Relaxed structures from a DFT study of La on Al's site next to interstitial O in Al2O3 (R-3c)

They can include metastable forms and reference structures, such as a clean host or a free molecule. Learned potentials proposed many of the starting structures, and made any amorphous part.

A periodic cell (Al75LaO115, charge +1, net moment 1 μB), relaxed in HSE06:
191
Lattice="4.7529 10.9763 -4.3267 7.1293 -9.6043 -4.3267 -11.8822 -1.372 -4.3267" pbc="T T T"
O -0.725 -1.49 -11.897
O 1.652 0.111 -11.92
O -0.89 1.378 -11.924
Al 0.002 -0.007 -11.067
Al 0.019 -2.744 -10.571
Al -2.347 1.386 -10.579
Al 2.371 1.366 -10.574
O -3.961 -1.281 -9.758
O 0.734 -1.259 -9.751
O 0.729 1.257 -9.752
O 5.472 1.264 -9.751
O -1.652 -5.35 -9.706
O -3.833 -4.089 -9.704
O 0.92 -4.122 -9.728
O -1.626 -2.851 -9.73
O 3.093 -2.851 -9.743
O 5.468 -1.247 -9.745
O -1.44 0.001 -9.749
O 3.294 0.008 -9.738
O -3.98 1.26 -9.742
O -1.637 2.863 -9.741
O 3.099 2.85 -9.75
O -3.817 4.108 -9.728
O 0.926 4.107 -9.737
O -1.651 5.378 -9.72
Al 4.746 2.748 -8.964
Al 0.004 -5.483 -8.881
Al -4.777 -5.447 -8.859
Al -2.349 -1.377 -8.892
Al 2.374 -1.378 -8.902
Al 7.122 -1.344 -8.901
Al -4.707 2.734 -8.882
Al 0 2.739 -8.9
Al -2.377 6.855 -8.884
Al -4.757 -8.19 -8.38
Al -2.371 -4.12 -8.394
Al 2.361 -4.108 -8.41
Al -4.714 -0.023 -8.417
Al -0.013 -0.002 -8.431
Al 4.75 0.004 -8.413
Al 9.523 -0.001 -8.426
Al -2.362 4.127 -8.407
Al 2.38 4.103 -8.408
Al -4.781 8.207 -8.398
O -0.927 -9.607 -7.589
O -3.101 -8.35 -7.588
O -0.736 -6.769 -7.592
O 1.451 -5.494 -7.574
O -5.493 -4.237 -7.557
O -0.721 -4.241 -7.565
O 3.986 -4.206 -7.556
O -3.067 -2.646 -7.559
O 1.645 -2.636 -7.575
O 6.368 -2.592 -7.567
O -5.554 -1.461 -7.601
O -0.913 -1.375 -7.579
O 3.825 -1.372 -7.588
O 8.578 -1.329 -7.572
O -3.086 -0.12 -7.577
O 1.634 -0.141 -7.605
O 6.41 -0.105 -7.591
O -5.414 1.508 -7.577
O -0.748 1.487 -7.601
O 4.035 1.512 -7.561
O 8.83 1.488 -7.588
O 1.438 2.724 -7.602
O 6.317 2.698 -7.65
O -3.272 2.761 -7.564
O -5.477 3.999 -7.565
O -0.728 4.012 -7.568
O 4.069 3.979 -7.574
O 8.801 4.008 -7.578
O -7.852 5.602 -7.561
O -3.111 5.605 -7.571
O 1.649 5.581 -7.563
O -5.673 6.841 -7.557
O -0.939 6.865 -7.571
O -3.121 8.136 -7.594
O -5.492 -6.738 -7.541
O -3.299 -5.48 -7.549
O -7.411 -0.118 -7.535
Al 2.315 1.299 -6.775
Al -7.13 -6.856 -6.72
Al -2.379 -6.857 -6.729
Al 2.378 -6.857 -6.74
Al -4.704 -2.785 -6.73
Al 0.001 -2.752 -6.733
Al 4.733 -2.727 -6.725
Al 9.513 -2.653 -6.707
Al 7.237 1.315 -6.742
Al -7.022 1.439 -6.695
Al -2.375 1.365 -6.74
Al -4.751 5.484 -6.723
Al -0.017 5.504 -6.73
Al 4.753 5.484 -6.737
Al -2.374 9.603 -6.736
Al 5.04 2.716 -6.426
Al 2.374 -9.587 -6.251
Al -2.379 -1.389 -6.254
Al 2.381 -1.375 -6.253
Al 7.134 -1.376 -6.251
Al -0.031 2.752 -6.26
Al 2.361 6.873 -6.261
Al -4.758 -5.502 -6.231
Al 0.002 -5.488 -6.248
Al 4.71 -5.444 -6.244
Al -7.022 -1.383 -6.245
Al -9.559 2.832 -6.166
Al -4.712 2.759 -6.246
Al 7.121 6.804 -6.245
Al -2.395 6.873 -6.25
O -8.79 -1.442 -5.515
O 3.172 0.135 -5.492
O -8.621 1.34 -5.5
O 0.848 1.326 -5.496
O 5.813 1.324 -5.467
O 2.691 2.929 -5.531
O 3.126 -8.108 -5.424
O 0.925 -6.864 -5.424
O 5.658 -6.841 -5.401
O -1.642 -5.619 -5.402
O 3.092 -5.592 -5.406
O -8.782 -4.028 -5.402
O -4.026 -4.021 -5.403
O 0.723 -4.019 -5.404
O 5.461 -3.989 -5.393
O -6.199 -2.76 -5.4
O -1.461 -2.768 -5.418
O 3.284 -2.734 -5.393
O -4.014 -1.497 -5.395
O 0.711 -1.514 -5.437
O 5.489 -1.496 -5.418
O -6.364 0.123 -5.351
O -1.677 0.107 -5.425
O -3.825 1.378 -5.406
O -6.39 2.638 -5.405
O -1.658 2.642 -5.4
O -4.029 4.237 -5.403
O 5.546 4.231 -5.443
O 0.648 4.295 -5.403
O -1.5 5.517 -5.397
O 3.291 5.51 -5.395
O 5.475 6.724 -5.398
O 0.702 6.777 -5.421
O 3.09 8.338 -5.4
O 0.914 9.62 -5.418
O 7.819 -5.563 -5.318
O 3.877 2.634 -5.074
Al 4.762 -8.233 -4.568
Al -2.381 -4.133 -4.569
Al 2.361 -4.119 -4.558
Al -0.062 -0.059 -4.622
Al -4.722 -0.004 -4.554
Al 4.831 -0.008 -4.619
Al -2.398 4.128 -4.56
Al -9.51 -0.01 -4.541
Al 4.736 8.203 -4.548
Al 2.207 4.405 -4.448
Al 2.415 -6.855 -4.114
Al -0.025 -2.761 -4.083
Al -4.762 -2.748 -4.085
Al 4.739 -2.738 -4.08
Al -7.102 1.355 -4.069
Al -2.372 1.384 -4.092
Al 4.762 5.488 -4.075
Al -0.096 5.555 -4.078
La 2.336 1.37 -3.467
O -0.866 -1.317 -3.277
O 4.007 -1.233 -3.26
O -0.692 1.264 -3.263
O 1.655 -5.417 -3.243
O -0.933 -4.136 -3.242
O 3.827 -4.117 -3.235
O -3.131 -2.883 -3.243
O 1.627 -2.945 -3.228
O -5.475 -1.261 -3.239
O 1.233 -0.418 -3.23
O -3.303 0.015 -3.247
O -5.474 1.267 -3.229
O -3.108 2.863 -3.244
O 1.402 3.284 -3.175
O -1.002 4.179 -3.223
O 3.775 4.16 -3.208
O 1.585 5.586 -3.229
Al 2.377 -1.514 -2.367
Al -2.44 -1.391 -2.415
Al -0.131 2.82 -2.356
Al -0.06 -0.1 -1.925
O 0.774 1.466 -1.196
O -1.66 -0.115 -1.085
O 0.91 -1.418 -1.027

A periodic cell (Al75LaO115), relaxed in HSE06:
191
Lattice="4.7529 10.9763 -4.3267 7.1293 -9.6043 -4.3267 -11.8822 -1.372 -4.3267" pbc="T T T"
O -0.727 -1.487 -11.897
O 1.65 0.115 -11.92
O -0.895 1.379 -11.924
Al 0.003 -0.004 -11.064
Al 0.02 -2.744 -10.574
Al -2.349 1.384 -10.578
Al 2.372 1.37 -10.575
O -3.949 -1.285 -9.762
O -1.439 -0.001 -9.751
O 0.726 1.258 -9.758
O -1.651 -5.353 -9.714
O -3.831 -4.096 -9.713
O 0.919 -4.122 -9.728
O -1.625 -2.855 -9.734
O 3.089 -2.85 -9.745
O 0.734 -1.259 -9.75
O 5.469 -1.246 -9.744
O 3.294 0.007 -9.745
O -3.973 1.264 -9.737
O 5.472 1.267 -9.743
O -1.638 2.866 -9.747
O 3.099 2.852 -9.744
O -3.81 4.118 -9.729
O 0.923 4.11 -9.741
O -1.648 5.382 -9.724
Al -4.775 -5.451 -8.863
Al 0.002 -5.488 -8.885
Al -2.344 -1.378 -8.895
Al 2.374 -1.37 -8.901
Al 7.12 -1.348 -8.9
Al -4.709 2.741 -8.889
Al -0.004 2.74 -8.902
Al 4.742 2.743 -8.921
Al -2.379 6.854 -8.883
Al -4.752 -8.194 -8.388
Al -2.37 -4.123 -8.404
Al 2.36 -4.109 -8.412
Al -4.716 -0.029 -8.414
Al -0.005 0.004 -8.422
Al 4.744 0.011 -8.404
Al 9.52 0.002 -8.425
Al -2.365 4.128 -8.41
Al 2.377 4.095 -8.394
Al -4.777 8.219 -8.406
O -0.928 -9.605 -7.587
O -3.1 -8.347 -7.587
O -0.736 -6.769 -7.591
O -3.297 -5.48 -7.552
O 1.45 -5.496 -7.574
O -5.49 -4.24 -7.56
O -0.723 -4.244 -7.569
O 3.985 -4.208 -7.558
O -3.064 -2.651 -7.561
O 1.64 -2.638 -7.578
O 6.378 -2.601 -7.568
O -5.541 -1.472 -7.6
O -0.913 -1.375 -7.579
O 3.829 -1.384 -7.603
O 8.581 -1.333 -7.576
O -3.088 -0.124 -7.576
O 1.643 -0.13 -7.604
O 6.411 -0.107 -7.589
O -5.415 1.508 -7.578
O -0.769 1.487 -7.615
O 4.031 1.509 -7.566
O 8.82 1.491 -7.587
O 1.411 2.721 -7.619
O 6.289 2.714 -7.614
O -3.276 2.762 -7.565
O -5.475 4.006 -7.561
O -0.739 4.014 -7.572
O 4.064 3.992 -7.573
O 8.796 4.01 -7.578
O -7.843 5.604 -7.565
O -3.112 5.607 -7.572
O 1.646 5.582 -7.564
O -5.67 6.851 -7.557
O -0.939 6.864 -7.57
O -3.119 8.136 -7.591
O -5.491 -6.741 -7.545
O -7.405 -0.152 -7.489
Al -7.13 -6.855 -6.723
Al -2.379 -6.858 -6.724
Al 2.375 -6.858 -6.732
Al -4.702 -2.789 -6.731
Al -0.004 -2.758 -6.733
Al 4.736 -2.728 -6.729
Al 9.518 -2.664 -6.723
Al 2.323 1.334 -6.725
Al 7.219 1.328 -6.736
Al -7.031 1.432 -6.712
Al -2.382 1.363 -6.74
Al -4.752 5.488 -6.725
Al -0.022 5.499 -6.728
Al 4.759 5.488 -6.732
Al -2.376 9.606 -6.73
Al -2.384 -1.392 -6.255
Al 2.371 -1.384 -6.262
Al 7.137 -1.373 -6.251
Al -0.034 2.737 -6.262
Al 4.993 2.747 -6.345
Al -4.719 2.759 -6.251
Al 2.364 6.874 -6.259
Al 2.368 -9.588 -6.245
Al -4.757 -5.503 -6.235
Al 0 -5.496 -6.246
Al 4.709 -5.446 -6.246
Al -7.025 -1.389 -6.231
Al -9.556 2.833 -6.199
Al 7.123 6.815 -6.247
Al -2.396 6.876 -6.248
O 2.624 2.897 -5.567
O -8.79 -1.455 -5.494
O 3.161 0.074 -5.504
O -8.619 1.343 -5.5
O 0.778 1.273 -5.518
O 5.836 1.315 -5.452
O 3.119 -8.112 -5.413
O 0.922 -6.869 -5.415
O 5.655 -6.839 -5.4
O -1.644 -5.619 -5.404
O 3.091 -5.596 -5.406
O -8.781 -4.023 -5.404
O -4.025 -4.023 -5.403
O 0.721 -4.026 -5.407
O 5.463 -3.99 -5.396
O -6.197 -2.765 -5.395
O -1.467 -2.772 -5.421
O 3.284 -2.745 -5.402
O -4.015 -1.501 -5.391
O 0.702 -1.531 -5.436
O 5.49 -1.495 -5.419
O -1.697 0.099 -5.418
O -3.831 1.379 -5.406
O -6.392 2.636 -5.408
O -1.667 2.641 -5.402
O -4.03 4.237 -5.402
O 0.628 4.295 -5.41
O 5.573 4.276 -5.445
O -1.504 5.521 -5.396
O 3.305 5.526 -5.404
O 5.482 6.747 -5.402
O 0.702 6.779 -5.426
O 3.09 8.343 -5.401
O 0.913 9.62 -5.415
O 7.822 -5.56 -5.323
O -6.36 0.119 -5.334
O 3.864 2.479 -5.06
Al 4.759 -8.23 -4.566
Al -2.38 -4.136 -4.567
Al 2.362 -4.121 -4.56
Al -0.072 -0.07 -4.622
Al -9.509 -0.005 -4.555
Al 4.821 0.006 -4.621
Al -2.397 4.13 -4.561
Al 4.739 8.208 -4.55
Al -4.723 -0.004 -4.549
Al 2.242 4.348 -4.519
Al 2.401 -6.859 -4.102
Al -0.022 -2.761 -4.085
Al -4.762 -2.749 -4.083
Al 4.739 -2.735 -4.084
Al -7.103 1.354 -4.075
Al -2.376 1.385 -4.092
Al -0.071 5.541 -4.081
Al 4.767 5.479 -4.089
La 2.359 1.406 -3.58
O 1.658 -5.403 -3.251
O -0.864 -1.317 -3.278
O 4.011 -1.245 -3.255
O -0.708 1.265 -3.254
O 1.615 5.57 -3.262
O -0.932 -4.132 -3.247
O 3.831 -4.116 -3.238
O -3.13 -2.881 -3.242
O 1.631 -2.934 -3.234
O -5.475 -1.264 -3.232
O 1.237 -0.392 -3.231
O -3.307 0.016 -3.242
O -5.475 1.268 -3.223
O -3.113 2.862 -3.242
O 1.392 3.286 -3.178
O -1.005 4.177 -3.224
O 3.784 4.154 -3.215
Al 2.376 -1.494 -2.375
Al -2.437 -1.389 -2.412
Al -0.126 2.815 -2.358
Al -0.051 -0.084 -1.93
O 0.764 1.475 -1.183
O -1.659 -0.112 -1.085
O 0.908 -1.409 -1.029

A periodic cell (Al75LaO115, charge -2), relaxed in HSE06:
191
Lattice="4.7529 10.9763 -4.3267 7.1293 -9.6043 -4.3267 -11.8822 -1.372 -4.3267" pbc="T T T"
O -0.721 -1.474 -11.947
O 1.689 0.129 -11.866
O -0.898 1.371 -11.92
Al -0.006 -0.017 -11.052
Al 0.018 -2.766 -10.632
Al -2.376 1.359 -10.572
Al 2.375 1.36 -10.562
O -4.022 1.283 -9.752
O 0.728 1.258 -9.751
O -1.649 2.858 -9.756
O -1.658 -5.376 -9.72
O -3.839 -4.12 -9.719
O 0.937 -4.127 -9.715
O -1.634 -2.839 -9.739
O 3.119 -2.849 -9.722
O 0.725 -1.263 -9.745
O -4.027 -1.243 -9.736
O 5.475 -1.25 -9.737
O -1.451 -0.009 -9.741
O 3.303 -0.004 -9.737
O 5.479 1.265 -9.743
O 3.104 2.828 -9.745
O -3.825 4.114 -9.733
O 0.92 4.095 -9.748
O -1.639 5.373 -9.729
Al -4.762 -5.464 -8.87
Al -0.003 -5.483 -8.894
Al 2.366 -1.377 -8.886
Al 7.117 -1.36 -8.883
Al -4.754 2.75 -8.899
Al 0.001 2.734 -8.906
Al 4.752 2.739 -8.892
Al -2.34 6.862 -8.887
Al -2.381 -1.376 -8.819
Al -4.747 -8.209 -8.401
Al -2.36 -4.115 -8.415
Al 2.351 -4.114 -8.404
Al -4.737 -0.007 -8.417
Al -0.003 -0.009 -8.404
Al 4.735 0.004 -8.402
Al 9.452 -0.033 -8.42
Al -2.367 4.138 -8.422
Al 2.373 4.091 -8.409
Al -4.748 8.17 -8.258
O -0.906 -9.607 -7.593
O -3.093 -8.352 -7.595
O -5.484 -6.752 -7.555
O -0.731 -6.786 -7.595
O -3.294 -5.491 -7.556
O 1.466 -5.521 -7.583
O -0.695 -4.279 -7.614
O -5.486 -4.239 -7.556
O 3.99 -4.214 -7.556
O -3.093 -2.654 -7.613
O 1.645 -2.639 -7.58
O 6.373 -2.626 -7.568
O -5.562 -1.451 -7.581
O 3.831 -1.388 -7.588
O -7.417 -0.089 -7.577
O -3.119 -0.083 -7.619
O 1.655 -0.11 -7.585
O 6.368 -0.098 -7.568
O -5.418 1.523 -7.574
O -0.745 1.524 -7.647
O 4.018 1.492 -7.575
O 8.778 1.49 -7.569
O 1.448 2.738 -7.58
O 6.21 2.742 -7.578
O -3.289 2.789 -7.59
O -5.476 4.01 -7.571
O -0.731 4.021 -7.591
O 4.036 4.005 -7.598
O 8.785 4.001 -7.577
O -3.094 5.61 -7.564
O 1.636 5.576 -7.576
O -0.926 6.865 -7.575
O -3.079 8.145 -7.574
O -0.911 -1.362 -7.526
O 8.5 -1.319 -7.483
O -7.821 5.562 -7.496
O -5.63 6.832 -7.486
Al -2.406 1.397 -6.833
Al -7.126 -6.87 -6.731
Al -2.368 -6.87 -6.733
Al 2.379 -6.866 -6.723
Al -4.658 -2.771 -6.734
Al 0.003 -2.804 -6.68
Al 4.743 -2.739 -6.728
Al 9.518 -2.668 -6.744
Al -7.035 1.444 -6.715
Al 2.372 1.373 -6.659
Al 7.13 1.37 -6.73
Al -4.742 5.48 -6.705
Al -0.017 5.487 -6.73
Al 4.738 5.487 -6.743
Al -2.349 9.619 -6.716
Al 0.008 -5.501 -6.252
Al -6.992 -1.358 -6.265
Al 2.371 -1.386 -6.261
Al -9.561 2.838 -6.255
Al -4.729 2.774 -6.255
Al -0.026 2.75 -6.273
Al 4.744 2.757 -6.257
Al 2.397 -9.606 -6.241
Al -4.747 -5.498 -6.243
Al 4.714 -5.458 -6.241
Al 7.134 -1.368 -6.227
Al 7.135 6.823 -6.245
Al -2.375 6.868 -6.236
Al 2.319 6.851 -6.218
Al -2.235 -1.376 -6
O -1.506 -2.989 -5.614
O -8.72 -1.377 -5.564
O -1.682 0.338 -5.596
O 3.177 0.063 -5.475
O -8.617 1.349 -5.513
O 0.841 1.335 -5.496
O 3.097 2.708 -5.466
O 3.103 -8.114 -5.399
O 0.922 -6.877 -5.414
O 5.661 -6.855 -5.402
O -1.645 -5.667 -5.417
O 3.098 -5.605 -5.394
O 7.825 -5.582 -5.352
O 0.758 -4.06 -5.438
O -8.721 -4.038 -5.388
O -4.026 -4.026 -5.396
O 5.468 -4.002 -5.392
O 3.297 -2.751 -5.399
O -6.172 -2.741 -5.397
O -3.971 -1.482 -5.373
O 0.732 -1.525 -5.447
O 5.493 -1.503 -5.406
O -6.345 0.136 -5.365
O -3.854 1.42 -5.409
O 5.702 1.381 -5.435
O -6.399 2.645 -5.417
O -1.66 2.725 -5.417
O -4.025 4.242 -5.405
O 5.483 4.236 -5.407
O 0.702 4.252 -5.432
O -1.483 5.504 -5.404
O 3.304 5.481 -5.433
O 0.649 6.737 -5.422
O 5.473 6.76 -5.408
O 0.898 9.613 -5.403
O 2.839 8.076 -5.048
Al 4.63 8.309 -4.811
Al -0.111 -0.022 -4.704
Al 4.742 -8.239 -4.555
Al -2.346 -4.169 -4.579
Al 2.337 -4.117 -4.566
Al 4.818 -0.013 -4.618
Al -2.389 4.156 -4.557
Al 2.359 4.17 -4.614
Al -9.477 -0.014 -4.549
Al -4.712 0.023 -4.547
Al 2.373 -6.868 -4.085
Al -4.732 -2.746 -4.077
Al 4.739 -2.748 -4.079
O -1.311 -1.255 -4.118
Al -7.096 1.361 -4.081
Al -2.369 1.43 -4.147
Al -0.009 5.514 -4.081
Al 4.746 5.523 -4.08
Al -0.056 -2.589 -3.822
La 2.331 1.305 -3.525
O -0.94 -4.153 -3.269
O 4.014 -1.233 -3.256
O -0.718 1.254 -3.279
O 3.809 4.102 -3.26
O 1.658 5.517 -3.273
O 1.652 -5.408 -3.23
O 3.845 -4.131 -3.238
O -3.118 -2.895 -3.214
O 1.687 -2.931 -3.208
O -5.463 -1.259 -3.239
O 1.115 -0.478 -3.213
O -3.314 0.063 -3.247
O -5.48 1.268 -3.226
O -3.106 2.872 -3.237
O 1.414 3.222 -3.223
O -0.984 4.174 -3.221
Al -2.301 -1.36 -2.571
Al -0.128 2.786 -2.384
Al 2.41 -1.484 -2.296
O -0.553 -1.906 -2.171
Al -0.004 -0.159 -1.777
O 0.775 1.453 -1.17
O -1.687 -0.096 -1.074
O 1.141 -1.313 -0.86

A periodic cell (Al75LaO115, charge +1, net moment 1 μB), relaxed in DD-r2SCAN (32.2% exact exchange):
191
Lattice="4.7188 10.8976 -4.2966 7.0782 -9.5354 -4.2966 -11.797 -1.3622 -4.2966" pbc="T T T"
O -0.72 -1.482 -11.816
O 1.64 0.107 -11.838
O -0.883 1.366 -11.843
Al 0.002 -0.01 -10.99
Al 0.019 -2.727 -10.5
Al -2.33 1.374 -10.508
Al 2.354 1.354 -10.502
O 0.913 -4.094 -9.663
O -1.614 -2.832 -9.664
O 3.071 -2.831 -9.678
O -3.932 -1.274 -9.692
O 0.729 -1.253 -9.685
O 5.429 -1.241 -9.679
O -1.431 -0.002 -9.683
O 3.269 0.006 -9.671
O -3.95 1.25 -9.677
O 0.724 1.247 -9.685
O 5.432 1.254 -9.685
O -1.624 2.84 -9.675
O 3.077 2.827 -9.683
O -3.79 4.077 -9.662
O 0.918 4.075 -9.67
O -1.638 5.338 -9.655
O -1.639 -5.315 -9.642
O -3.807 -4.062 -9.638
Al 4.712 2.726 -8.902
Al -4.743 -5.409 -8.798
Al 0.004 -5.446 -8.821
Al -2.332 -1.369 -8.831
Al 2.356 -1.37 -8.841
Al 7.07 -1.337 -8.84
Al -4.674 2.714 -8.822
Al 0 2.717 -8.838
Al -2.36 6.803 -8.824
Al 2.344 -4.081 -8.354
Al -4.679 -0.024 -8.361
Al -0.014 -0.004 -8.375
Al 4.715 0.002 -8.356
Al 9.454 -0.003 -8.371
Al -2.345 4.095 -8.351
Al 2.364 4.071 -8.351
Al -4.723 -8.134 -8.325
Al -2.354 -4.092 -8.339
Al -4.746 8.147 -8.343
O -5.511 -1.454 -7.551
O 1.622 -0.143 -7.554
O -0.744 1.473 -7.551
O 6.275 2.677 -7.601
O -0.92 -9.54 -7.537
O -3.079 -8.291 -7.536
O -5.453 -6.692 -7.491
O -0.732 -6.723 -7.541
O 1.441 -5.457 -7.524
O -3.274 -5.443 -7.499
O -5.455 -4.208 -7.506
O -0.717 -4.213 -7.514
O 3.957 -4.177 -7.506
O -3.046 -2.63 -7.508
O 1.632 -2.621 -7.525
O 6.322 -2.576 -7.516
O -0.906 -1.367 -7.528
O 3.798 -1.364 -7.537
O 8.517 -1.321 -7.521
O -7.353 -0.119 -7.485
O -3.064 -0.121 -7.527
O 6.363 -0.105 -7.54
O -5.375 1.495 -7.526
O 4.006 1.5 -7.509
O 8.766 1.475 -7.537
O -3.248 2.739 -7.513
O 1.429 2.703 -7.55
O 4.041 3.949 -7.523
O -5.439 3.969 -7.515
O -0.723 3.981 -7.517
O 8.738 3.978 -7.528
O 1.637 5.538 -7.512
O -7.796 5.557 -7.51
O -3.089 5.562 -7.52
O -5.632 6.791 -7.507
O -0.931 6.813 -7.52
O -3.099 8.076 -7.543
Al -7.078 -6.809 -6.674
Al -2.363 -6.81 -6.682
Al 2.361 -6.81 -6.695
Al -4.669 -2.768 -6.684
Al 0.001 -2.735 -6.688
Al 4.698 -2.709 -6.679
Al 9.445 -2.634 -6.661
Al 2.296 1.286 -6.73
Al 7.185 1.303 -6.697
Al -2.358 1.353 -6.694
Al -4.717 5.443 -6.678
Al 4.72 5.443 -6.69
Al -0.017 5.462 -6.684
Al -2.357 9.532 -6.69
Al -6.969 1.425 -6.649
Al 5.01 2.699 -6.386
Al 2.356 -9.52 -6.21
Al -4.724 -5.465 -6.19
Al 0.002 -5.451 -6.208
Al 4.675 -5.407 -6.203
Al -6.97 -1.375 -6.204
Al -2.362 -1.382 -6.213
Al 2.363 -1.367 -6.211
Al 7.082 -1.368 -6.211
Al -4.678 2.737 -6.206
Al -0.03 2.729 -6.218
Al -2.378 6.822 -6.209
Al 2.345 6.822 -6.22
Al 7.071 6.753 -6.204
Al -9.493 2.811 -6.126
O -8.728 -1.434 -5.477
O 3.153 0.133 -5.457
O -8.56 1.328 -5.463
O 0.839 1.312 -5.461
O 2.677 2.912 -5.493
O 3.104 -8.053 -5.389
O 0.918 -6.817 -5.389
O 5.616 -6.794 -5.365
O -1.63 -5.581 -5.366
O 3.07 -5.553 -5.371
O -8.719 -4.002 -5.366
O -3.997 -3.995 -5.367
O 0.718 -3.994 -5.369
O 5.422 -3.963 -5.357
O -1.452 -2.751 -5.383
O -6.156 -2.742 -5.365
O 3.259 -2.716 -5.357
O -3.985 -1.489 -5.36
O 0.706 -1.506 -5.402
O 5.451 -1.487 -5.382
O -1.667 0.103 -5.388
O 5.77 1.315 -5.432
O -3.799 1.366 -5.371
O -6.344 2.618 -5.37
O -1.646 2.622 -5.364
O -4 4.204 -5.367
O 5.507 4.198 -5.406
O 0.643 4.262 -5.367
O -1.49 5.475 -5.362
O 3.266 5.469 -5.359
O 0.697 6.727 -5.385
O 5.437 6.675 -5.362
O 3.068 8.275 -5.364
O 0.906 9.549 -5.381
O 7.763 -5.524 -5.282
O -6.318 0.119 -5.315
O 3.846 2.612 -5.047
Al -0.062 -0.061 -4.593
Al 4.8 -0.01 -4.586
Al 4.727 -8.176 -4.538
Al -2.364 -4.105 -4.538
Al 2.343 -4.092 -4.528
Al -9.442 -0.012 -4.507
Al -4.688 -0.006 -4.523
Al -2.381 4.096 -4.53
Al 4.701 8.141 -4.517
Al 2.189 4.375 -4.418
Al 2.399 -6.807 -4.089
Al -4.728 -2.731 -4.059
Al -0.025 -2.743 -4.057
Al 4.705 -2.721 -4.054
Al -2.355 1.371 -4.066
Al 4.729 5.446 -4.051
Al -0.096 5.514 -4.053
Al -7.052 1.344 -4.043
La 2.318 1.359 -3.438
O -0.863 -1.312 -3.256
O 1.643 -5.381 -3.223
O -0.926 -4.109 -3.222
O 3.8 -4.089 -3.214
O -3.11 -2.864 -3.222
O 1.614 -2.927 -3.207
O -5.437 -1.255 -3.218
O 3.977 -1.226 -3.239
O 1.221 -0.422 -3.21
O -3.28 0.013 -3.226
O -5.436 1.257 -3.209
O -0.687 1.253 -3.242
O -3.086 2.84 -3.224
O 1.387 3.264 -3.155
O -0.996 4.149 -3.202
O 3.748 4.122 -3.193
O 1.573 5.547 -3.209
Al 2.358 -1.508 -2.353
Al -2.424 -1.384 -2.399
Al -0.132 2.8 -2.341
Al -0.062 -0.104 -1.915
O 0.768 1.454 -1.188
O -1.649 -0.115 -1.08
O 0.902 -1.41 -1.021
